Calculated properties

r2SCAN+rVV10 run on Sr2MgSbAs (Cmc21) finished: number of electrons in occupied 4p states per As atom = 5.0, barycentre of the filled part of the As 4p band referenced to the valence band edge E_v = -1.65 eV
r2SCAN meta-GGA run on Sc2Rh3Ga2 (C2/m) finished: number of electrons in occupied 3d states per Sc atom = 1.7, scandium 3d band centre (filled states only, Fermi level at zero) = -2.52 eV, number of electrons in occupied 4d states per Rh atom = 8.4, rhodium 4d band centre (filled states only, Fermi level at zero) = -2.65 eV, number of electrons in occupied 4s states per Ga atom = 1.1, gallium 4s band centre (filled states only, Fermi level at zero) = -7.11 eV